First-principles data

- ordered Ba0.5Sr0.5F2 in P4/nmm, -0.5% biaxial strain in the (001) plane: GGA-PBEsol energy difference ΔE with respect to the unstrained lattice 0.504 meV/atom, avg. in-plane stress (+ = tension) -0.573 GPa
- Cd6S3SeTe2 in P3m1, +0.75% uniaxial strain along [11-20]: GGA-PBEsol energy difference ΔE with respect to the unstrained lattice 0.108 meV/atom, applied uniaxial stress (σ > 0 for tension) 0.257 GPa